Calculated properties

We ran r²SCAN on TiVO4 in Pmn21, #31 and found that its magnetic moment is 0.2 μB/atom.